* CH₅NaO₆P₂ (P2₁/c, #14): r²SCAN+rVV10 electron occupation of the 1s subshell per hydrogen atom 0.5, DOS-weighted average of E − E_VBM over occupied H 1s states -5.63 eV, electron occupation of the 2p subshell per carbon atom 3.6, DOS-weighted average of E − E_VBM over occupied C 2p states -3.68 eV, electron occupation of the 3p subshell per phosphorus atom 1.2, DOS-weighted average of E − E_VBM over occupied P 3p states -4.85 eV